Simulation summary

[PBEsol] TaRuCoAl (P4mm, #99): a-axis lattice constant = 3.067 angstrom, cell length c = 5.794 angstrom, calculated density = 11.21 g/cm^3, average nearest-neighbor distance ⟨d_NN⟩ = 2.587 angstrom, minimum first-shell coordination distance d_min of Co = 2.577 angstrom, distance from cobalt to the furthest atom in its first coordination sphere = 3.067 angstrom
[PBE] ordered Ge1.5Si1.5N4 (Pm, #6): orientationally averaged effective hole mass (harmonic average) = 1.287 mₑ